Crystal & Space group & Theory & Result \\
\hline
PdAg$_3$F$_8$ & #166 & r²SCAN & Curie temperature 94 K; spin wave stiffness 417 meV Å²; exchange stiffness 1.0 pJ/m \\
Ni$_2$YSbO$_6$ & #146 & r²SCAN & Curie temperature 97 K; mean field temperature 147 K; Curie Weiss temperature -153 K; magnon bandwidth 40 meV \\
Ba2NiRuO6 & R-3m & r²SCAN & Curie temperature 129 K; mean field temperature 209 K; Curie Weiss temperature 200 K; magnon bandwidth 98 meV; spin wave stiffness 54 meV Å²; exchange stiffness 0.64 pJ/m \\
TiCo2Ga5 & I4/mmm & r²SCAN & Curie temperature 22 K; mean field temperature 24 K; Curie Weiss temperature 24 K; magnon bandwidth 82 meV; spin wave stiffness 414 meV Å²; exchange stiffness 1.1 pJ/m \\
Zr4FeSi & P4/mcc & r²SCAN & Curie temperature 509 K; magnon bandwidth 356 meV \\
TaOsCsO$_6$ & #74 & r²SCAN & Curie temperature 65 K \\
Ag$_5$Eu & #191 & r2SCAN+U & Curie temperature 37 K; mean field temperature 40 K; Curie Weiss temperature 40 K; magnon bandwidth 3.5 meV \\
ScNi2Si3 & I4/mmm & r²SCAN & Curie temperature 101 K \\
ZnFe$_2$Sc$_3$ & #123 & r²SCAN & Curie temperature 788 K \\
Ti$_3$FeTe$_6$ & #148 & r²SCAN & Curie temperature 232 K; mean field temperature 269 K; Curie Weiss temperature 269 K; magnon bandwidth 92 meV \\
RuNiLaP$_2$ & #119 & r²SCAN & Curie temperature 91 K; spin wave stiffness 606 meV Å²; exchange stiffness 1.6 pJ/m \\
RuCaSr$_2$O$_6$ & #225 & r²SCAN & Curie temperature 139 K; spin wave stiffness 123 meV Å²; exchange stiffness 0.71 pJ/m \\
Zn$_3$Fe$_2$Zr$_3$ & #189 & r²SCAN & Curie temperature 564 K; mean field temperature 917 K; Curie Weiss temperature 917 K \\
CsV3F9 & P6/mmm & r²SCAN & Curie temperature 122 K; mean field temperature 178 K; Curie Weiss temperature 178 K; magnon bandwidth 64 meV; spin wave stiffness 90 meV Å²; exchange stiffness 1.3 pJ/m \\
Nb$_6$Cr$_3$O$_{11}$ & #164 & r²SCAN & Curie temperature 121 K; mean field temperature 174 K; Curie Weiss temperature -45 K; magnon bandwidth 33 meV; spin wave stiffness 159 meV Å²; exchange stiffness 1.3 pJ/m \\
RuSc$_6$Ge$_2$ & #189 & r²SCAN & Curie temperature 29 K \\